Simulation summary

crystal; symmetry; theory; result
Hf2InN; P63/mmc; DFT (r2SCAN); "number of electrons in occupied 2p states per N atom 4.0; occupied N 2p band center relative to the Fermi level -5.99 eV"
C12H16FeN6O2S2; P-1; r2SCAN with spin–orbit coupling; "spin splitting ΔEVB 0.00 meV; VB spin-splitting coefficient α 0.00 eV Å; conduction-band spin splitting 0.00 meV; SOC-induced spin-splitting parameter α (conduction band) 0.00 eV Å"
Mg3Rh2CuIn3; P-62m; DFT (r2SCAN); volume per atom 17.8 Å^3/atom
Sr3InAlO6; R-3c; DFT (r2SCAN); "energy above the convex hull 9 meV per atom; cohesive energy Ec 5.44 eV per atom; volumetric mass density 5.59 g/cm³"
BaTaN2; Cmce; DFT (r2SCAN); "Ta quadrupolar coupling magnitude 2644 MHz; maximum tantalum nuclear quadrupole resonance (NQR) frequency 567 MHz"
BaMg6Au3; P2_1/m; DFT (r2SCAN); "Bader volume averaged over Ba sites 30.2 Å3; Bader volume averaged over Mg sites 9.9 Å3; Bader volume averaged over Au sites 48.4 Å3"
ScNi6Ge4; P-6m2; DFT (r2SCAN); ΔHf -0.44 eV per atom
Pt13In9; C2/m; DFT (r2SCAN); volume per atom 17.7 Å^3/atom